Simulation summary

| Crystal | Symmetry | System | Theory | Remark | Result |
|---|---|---|---|---|---|
| amorphous In-Ga-Zn oxide (In:Ga:Zn = 2:1:2) | - | O atom (bonded to 2 In, 1 Ga and 1 Zn; 2.77 Å from the defect) at interstitial H (charge -1; as H on metal; nearest metals Zn at 1.7 Å, Zn at 1.7 Å, In at 2.7 Å, In at 3.2 Å and Zn at 3.4 Å) | DFT-r2SCAN | such values missed their lab check; a learned potential made the glass; usually not the lowest form at this charge; the sign means little, as η is near 1 | ¹⁷O quadrupole coupling constant (C_Q) -1.65 MHz; η_Q 0.91 |
| Br in place of one Si atom in the top plane of the Mo/Si-terminated tetragonal MoSi2(110) surface | - | Br relaxes off the site | BEEF-vdW on rescaled rev-vdW-DF2 geometries | the same calculation in rev-vdW-DF2 missed its lab check on pure metals | ΔE for host + HBr(g) → host with Br replacing one Si + ½ H2(g) + Si(s) -0.58 eV; energy of segregation from the corresponding site 4.5 Å deep to this site (negative if favorable) -4.98 eV |
| a 5-atom Sn cluster on bare MgO(100) | - | lowest heaped or upright form | r2SCAN+rVV10 | - | shortest Sn-Sn bond length in the cluster 2.82 angstrom; nearest-neighbor distance to a surface O atom 2.43 angstrom; net atomic charge summed over the cluster, Bader method -0.17 e; Σm_Hirshfeld over the cluster atoms (spin only) 0.0 μ_B; adhesion energy of the cluster to the support, without cluster relaxation energy (positive = attractive) 1.65 eV |
| amorphous HfO2 with 6.7 OH per nm² | - | reaction [C4H10O3Si]H* + HfCp(NMe2)3 → [C4H10O3Si]Hf(C5H5)(NMe2)2* + HNMe2 (HfCp(NMe2)3 = (cyclopentadienyl)tris(dimethylamido)hafnium) at a full inhibitor layer of butyltrihydroxysilane (bound by Si(nBu)(OH)3 + OH* → SiC4H11O3* + H2O; 4.2 per nm²), 1.19 nm² cell, gas at 10 Pa | transition-state theory on rev-vdW-DF2//r2SCAN+rVV10 | not checked against measurements; from a constrained structure, not a true saddle; one patch of a glass that a learned potential made; the reference layer relaxed to a lower form; the separated products may be too high; with estimated vibrations | log₁₀ of the net reaction rate per surface site (s⁻¹) at 150 °C, side reactions ignored -8.4; log₁₀ of the net reaction rate per surface site (s⁻¹) at 250 °C, side reactions ignored -8.1; log₁₀ of the net reaction rate per surface site (s⁻¹) at 350 °C, side reactions ignored -8.0 |
| zinc-blende GaP | F-43m | Co on Ga's site, charge -1, 3 unpaired electrons, no free-carrier scattering | r2SCAN + T-matrix and Boltzmann transport | this method missed its lab check on dopants that give free carriers; the defect's scattering is probably a little low; leaves out scattering by the defect's spin or reorientation; the change in the bonds probably reaches beyond the atoms calculated | 300 K lattice thermal conductivity at a defect density of 1E17 cm-3 104 W/m-K; κ_ph (T = 300 K, n_def = 1 × 10¹⁸ cm⁻³) 104 W/m-K; κ_lat(300 K) at a defect concentration of 1×10¹⁹ cm⁻³ 102 W/m-K; k_ph (300 K, defect conc. 1e20 cm⁻³) 86.4 W/m-K; lattice part of the thermal conductivity at 300 K with 1 × 10²¹ defects per cm³ 45.9 W/m-K |
| α-alumina | - | nitrogen-nitrogen pair (N_{O}–N_{O}), charge +2, spin 1, about C1 symmetry, nucleus: Al with 5 O at 1.84 to 1.97 Å and 1 N at 2.05 Å, 2.05 Å from the atom with the most spin | r2SCAN on HSE06 geometries | - | ²⁷Al quadrupolar coupling constant 4.09 MHz; ∫(ρ↑ − ρ↓) dV over the atom's Voronoi cell 0.032 electrons |
| IGZO (InGaZnO4) | P2/m | manganese-for-gallium substitution, ordered-cation model, N↑ − N↓ equivalent to 3 μB at q = +1 and 4 μB at q = 0 | HISS | such values missed their lab check | Franck–Condon shift d_FC in charge state +1, from the geometry of charge state 0 1.24 eV; Huang–Rhys factor S for relaxation in charge state +1 from the geometry of charge state 0 33; effective phonon energy at charge +1, +1/0 configuration coordinate 33 meV; Franck–Condon shift d_FC in charge state 0, from the geometry of charge state +1 1.51 eV; Huang–Rhys factor S for relaxation in charge state 0 from the geometry of charge state +1 42; effective phonon energy at charge 0, +1/0 configuration coordinate 33 meV |
| O vacancy near the Al2O3/cation-terminated In0.5Ga0.5As(001) interface | - | 0.8 Å into the amorphous Al2O3 from interface 2, the lower cation-terminated (001) face of In0.5Ga0.5As against Al2O3, at a site bonded to 1 Al + 1 Ga + 1 In, Fermi level at the VBM of In0.5Ga0.5As, against O2 molecules | DFT-r2SCAN | one site in one model; includes a wider rearrangement of the stack; not checked against measurements | formation energy for a defect charge of +1 4.91 eV; formation energy for a defect charge of 0 4.48 eV; formation energy for a defect charge of -1 5.22 eV; formation energy for a defect charge of -2 5.99 eV |
| amorphous mixed oxide of indium, gallium and zinc in the atomic proportions 4:1:1 | - | O atom (bonded to 2 In and 1 Ga; 1.96 Å from the defect) at interstitial H (charge -1; as a hydroxyl; nearest metals Zn at 2.5 Å, In at 2.8 Å, In at 2.8 Å, Ga at 3.0 Å and Ga at 3.1 Å) | HSE06 on r2SCAN geometries | such values missed their lab check; a learned potential made the glass; it may ionize in a larger cell; metals trap two of the electrons, and in HSE06 such forms are almost never as stable as charge +1 | ¹⁷O quadrupole coupling constant (C_Q) 3.20 MHz |
| SiHI3 on the silicon-terminated (021) surface of C49-phase TiSi2 (lattice parameters a < c < b) | - | - | detailed balance with unit sticking on rev-vdW-DF2 | this method missed its lab check on binding energies | log10 of the desorption rate constant in s⁻¹ at 200 °C 10.7; log10 of the desorption rate constant in s⁻¹ at 300 °C 11.7; log10 of the desorption rate constant in s⁻¹ at 400 °C 12.4 |
| substitutional Cl on the Al site at the Σ3 (111)[1-10] symmetric tilt grain boundary of CsCl-type RuAl | - | solute concentration at the boundary of 1 atom/0.62 nm² | DFT-r2SCAN | not checked against measurements; the fracture surfaces are metastable | Rice-Wang change in cleavage work per impurity atom (negative when embrittling), impurity at its minimum-energy site on either cleaved surface -4.12 eV; change in work of separation per unit area (solute at its most stable site on either fracture surface) -1.07 J m⁻²; fracture-surface segregation energy, lowest over the sites of both surfaces, relative to substitutional solute in bulk RuAl (negative = attractive) -5.13 eV |
| c-silicon | - | iridium at an interstitial site, q = 0, S = 1/2, approximate Cs symmetry | DFT-HSE06 | - | net spin magnetization summed over all Ir sites 0.19 electrons; net spin magnetization summed over all Si sites 0.81 electrons |